First-principles data

Crystal	System	Theory	Remark	ΔI_IR gained per cell (equal-height single line) [km/mol]
alpha-cristobalite SiO2 (101) surface carrying 4.9 × 10¹⁴ NH2/cm²	gain peak (mostly the symmetric N-H stretch of weakly hydrogen-bonded NH2 bonded to Hf and Si) in the infrared difference spectrum (after less before, reacting groups only, field normal to the surface, 20 cm-1 line width) of the step N-H* + HfCl4 → N-HfCl3* + HCl, simulation cell of 1.6 nm²	r2SCAN+rVV10	not checked against measurements; one of several forms of this termination; the product may have lower forms	1.1
bare Ru(0001) surface	gain peak (mostly the bend of CH bonded to two C and Ru) in the infrared difference spectrum (after less before, reacting groups only, field normal to the surface, 20 cm-1 line width) of the step RuCp2 → C10H9Ru* + H* (RuCp2 dissociates at a C-H bond of a ring), simulation cell of 1.0 nm²	r2SCAN+rVV10	not checked against measurements; the product may have lower forms	2.7
β-Si3N4(0001) covered with OH (6.0 nm⁻²) and NH (6.0 nm⁻²)	gain peak (mostly the O-H stretch of OH bonded to Si) in the infrared difference spectrum (after less before, reacting groups only, field normal to the surface, 20 cm-1 line width) of the step O-H* + HfCl4 → O-HfCl3* + HCl, simulation cell of 1.5 nm²	r2SCAN+rVV10	not checked against measurements; the product may have lower forms	37
bare Al(111) surface	gain peak (mostly the symmetric C-H stretch of CH3 bonded to N; the lower in wavenumber of 2 such) in the infrared difference spectrum (after less before, reacting groups only, field normal to the surface, 20 cm-1 line width) of the step Hf(NMe2)4 → Hf(NMe2)3* + NMe2*, simulation cell of 1.1 nm²	r2SCAN+rVV10	not checked against measurements; the product may have lower forms	49
hydroxylated α-Al2O3(0001) (15.3 bridging OH/nm²)	gain peak (mostly the O-H stretch of weakly hydrogen-bonded OH bonded to two Al; the lower in wavenumber of 2 such) in the infrared difference spectrum (after less before, reacting groups only, field normal to the surface, 20 cm-1 line width) of the step O-H* + HfBr4 → O-HfBr3* + HBr, simulation cell of 1.4 nm²	r2SCAN+rVV10	not checked against measurements; the product may have lower forms	130